| crystal | symmetry | case | method | result | observed |
|---|---|---|---|---|---|
| PuGa2 | P6/mmm | - | PBEsol | D(E) averaged from about 0.2 eV below to about 0.2 eV above EF 2.082 states/eV per atom; avg. Fermi velocity vF 1.393 10⁵ m/s; degree of spin polarisation around EF 70.15 %; largest on-site spin moment 5.218 μB | - |
| TaCo | Pnma, no. 62 | - | r²SCAN+rVV10 | D(E) averaged from about 0.2 eV below to about 0.2 eV above EF 0.563 states/eV per atom | - |
| HgCu₅ | P6̄2m, no. 189 | - | BEEF-vdW | D(E) averaged from about 0.2 eV below to about 0.2 eV above EF 0.295 states/eV per atom | - |
| 2H-tantalum diselenide | - | uniaxial [11̄00] strain of -1.2% | rVV10 | D(E) averaged from about 0.2 eV below to about 0.2 eV above EF 0.859 states/eV per atom; strain-induced change in total energy 1.275 meV atom⁻¹; uniaxial stress (+ tensile, − compressive) -1.512 GPa | - |
| ZrPd₂Al | P6₃/mmc, no. 194 | - | PBEsol | D(E) averaged from about 0.2 eV below to about 0.2 eV above EF 0.643 states/eV per atom | - |
| BaPd₂Ga | Pmmn, no. 59 | - | r²SCAN+SOC | D(E) averaged from about 0.2 eV below to about 0.2 eV above EF 0.344 states/eV per atom | - |
| VGaO₂ | R3̄m, no. 166 | - | SG4 | D(E) averaged from about 0.2 eV below to about 0.2 eV above EF 0.618 states/eV per atom; avg. Fermi velocity vF 3.088 10⁵ m/s | - |
| Ti₂Cr | I4/mmm, no. 139 | -3% biaxial strain parallel to (001) | LDA (VWN) | D(E) averaged from about 0.2 eV below to about 0.2 eV above EF 1.759 states/eV per atom; avg. Fermi velocity vF 2.348 10⁵ m/s | - |
| GaSb₄P₂As₃ | R3m, no. 160 | - | SCAN | D(E) averaged from about 0.2 eV below to about 0.2 eV above EF 0.128 states/eV per atom | - |
| MgCu₂WN₄ | I4̄2m, no. 121 | - | MS-B86bl | D(E) averaged from about 0.2 eV below to about 0.2 eV above EF 0.629 states/eV per atom | - |
| Sr₅Ag | P4/mmm, no. 123 | +2% biaxial strain in (100), no Poisson relaxation | LDA | D(E) averaged from about 0.2 eV below to about 0.2 eV above EF 0.761 states/eV per atom; average of the two in-plane principal stresses (tension taken as positive) 1.172 GPa | - |
| MgY | Pm3̄m, no. 221 | cell parameters taken from MgLa | r2SCAN | D(E) averaged from about 0.2 eV below to about 0.2 eV above EF 1.157 states/eV per atom; avg. Fermi velocity vF 3.652 10⁵ m/s; polycrystalline shear modulus in the Voigt-Reuss-Hill approximation 22.50 GPa; Hill-averaged Young's modulus 52.97 GPa; elastic constant C11 42.26 GPa; elastic constant C12 19.91 GPa | unstrained MgY (Pm-3m): shear modulus = 26.8 GPa (Voigt average from measured stiffnesses), C11 = 53.3 GPa, C12 = 36.4 GPa |
| PdNi₂AsTe | P2₁/m, no. 11 | - | AM05 | D(E) averaged from about 0.2 eV below to about 0.2 eV above EF 0.684 states/eV per atom | - |
| RuPtCu₂Al₂ | Fmm2, no. 42 | - | BLYP | D(E) averaged from about 0.2 eV below to about 0.2 eV above EF 0.530 states/eV per atom | - |
| ZrCoAs | P4/nmm, no. 129 | cell parameters taken from ZrIrAs | r2SCAN | D(E) averaged from about 0.2 eV below to about 0.2 eV above EF 0.906 states/eV per atom | - |
| LaPd₂SbAs | P4/nmm, no. 129 | - | TASK | D(E) averaged from about 0.2 eV below to about 0.2 eV above EF 0.297 states/eV per atom | - |